Calculated properties

compound, case, functional, Al–O distance (bond formed in the reaction) [angstrom], Mayer bond index of the Al-O bond that the reaction creates
reactant complex of the gas-phase ligand exchange MoO2(acac)2 + Al(CH3)3 → MoO2(acac)(CH3) + Al(acac)(CH3)2, singlet; acac: acetylacetonate, ωB97X-V, 3.61, 0.00